Calculated properties

## MgO7V3 [Pnma]
r2SCAN+U and HSE06 results
highest LO frequency of the IR-active modes: 1081 cm^-1

## HfMgO3 [R-3]
r²SCAN results
highest LO frequency of the IR-active modes: 718 cm^-1

## Cu2F2Na2O7P2 [C2/c]
PBEsol+U results
highest LO frequency of the IR-active modes: 1210 cm^-1

## O6Pt3Zn [Cmmm]
r²SCAN results
highest LO frequency of the IR-active modes: 740 cm^-1

## Cu2O [Fd-3m]
r²SCAN results
highest LO frequency of the IR-active modes: 699 cm^-1

## F3O4PSn3 [R3]
r²SCAN results
highest LO frequency of the IR-active modes: 1086 cm^-1

## BaMg2S3 [Immm]
r²SCAN results
highest LO frequency of the IR-active modes: 418 cm^-1

## NASICON-type NaO12P3Zr2
r²SCAN results
highest LO frequency of the IR-active modes: 1239 cm^-1

## SrLaMnSnO6 [P1]
r2SCAN+U and HSE06 results
highest LO frequency of the IR-active modes: 720 cm^-1

## In2O5P [P-1]
r²SCAN results
highest LO frequency of the IR-active modes: 1128 cm^-1

## O8Sn3Sr2 [P63mc]
r²SCAN results
highest LO frequency of the IR-active modes: 654 cm^-1

## CuSbTeO6 [P-31c]
PBEsol+U results
highest LO frequency of the IR-active modes: 657 cm^-1

## F4NaTi [Pbcn]
r2SCAN+U and HSE06 results
highest LO frequency of the IR-active modes: 691 cm^-1

## GaO3V [P63/mmc]
r2SCAN+U and HSE06 results
highest LO frequency of the IR-active modes: 761 cm^-1

## FeCl2 [C2/m]
r2SCAN+U+rVV10 and HSE06 results
highest LO frequency of the IR-active modes: 302 cm^-1

## HoCrTeO6 [P-31c]
r2SCAN+U and HSE06 results
highest LO frequency of the IR-active modes: 749 cm^-1

## Na2Se2 [P63/mmc]
r2SCAN and r2SCAN+rVV10 results
highest LO frequency of the IR-active modes: 222 cm^-1

## AsBa2MgP [Cmc21]
r2SCAN and r2SCAN+rVV10 results
highest LO frequency of the IR-active modes: 297 cm^-1

## B2BaO6Zn2 [P-1]
r²SCAN results
highest LO frequency of the IR-active modes: 1413 cm^-1

## O7P2Sn [P-1]
r²SCAN results
highest LO frequency of the IR-active modes: 1284 cm^-1

## Ba2InLaSe5 [Cmc21]
r2SCAN and r2SCAN+rVV10 results
highest LO frequency of the IR-active modes: 244 cm^-1

## Br4CsTl [P212121]
r2SCAN and r2SCAN+rVV10 results
highest LO frequency of the IR-active modes: 210 cm^-1

## KInW2O8 [P-3m1]
r²SCAN results
highest LO frequency of the IR-active modes: 1009 cm^-1

## AgAl2CuSe4 [I-42m]
r²SCAN results
highest LO frequency of the IR-active modes: 407 cm^-1

## Ga2Te5 [C2/m]
r2SCAN and r2SCAN+rVV10 results
highest LO frequency of the IR-active modes: 244 cm^-1

## CoGaLa2O6 [R-3]
r2SCAN+U results
highest LO frequency of the IR-active modes: 686 cm^-1

## AlCsH8N4 [P4/n]
r2SCAN and r2SCAN+rVV10 results
highest LO frequency of the IR-active modes: 3559 cm^-1

## LaMg3Sb3 [R-3]
r2SCAN and r2SCAN+rVV10 results
highest LO frequency of the IR-active modes: 266 cm^-1

## Bi2CaO4 [C2/c]
r²SCAN results
highest LO frequency of the IR-active modes: 661 cm^-1

## FO3TaZn [P-1]
r²SCAN results
highest LO frequency of the IR-active modes: 1015 cm^-1

## Au3Sb4Y3 [I-43d]
r²SCAN results
highest LO frequency of the IR-active modes: 169 cm^-1

## ErS2 [P21/c]
r²SCAN results
highest LO frequency of the IR-active modes: 314 cm^-1